Simulation summary

HSE06 predicts that AlNiCoNb [F-43m, No. 216] has a near-Fermi-level density of states (DOS, window half-width ≈ 0.2 eV) of 0.397 states/eV per atom, a spin polarization near EF of -5.05 % and a maximum local spin moment of 1.801 Bohr magnetons.
r2SCAN+rVV10 gives Cu4Pd [C2/m, No. 12] a near-Fermi-level density of states (DOS, window half-width ≈ 0.2 eV) of 0.301 states/eV per atom.